Simulation summary

LaY3Co2In2 (space group Cm), -1% biaxial strain in the (001) plane
functional: r2SCAN
a-axis lattice constant: 14.84 Å
lattice constant b: 3.687 Å
unit cell dimension c: 7.111 Å
density ρ: 6.434 g/cm³
average distance from each atom to its closest neighbor: 2.636 Å
shortest La–X distance (X in the first shell): 2.489 Å

tetragonal IrAl₈ (space group I4/mmm), -1.5% equibiaxial strain in (110)
functional: r2SCAN
a-axis lattice constant: 8.344 Å
unit cell dimension c: 3.861 Å
density ρ: 5.044 g/cm³
average distance from each atom to its closest neighbor: 2.697 Å
shortest Al–X distance (X in the first shell): 2.684 Å
maximum distance from Al to its first-shell neighbors: 2.893 Å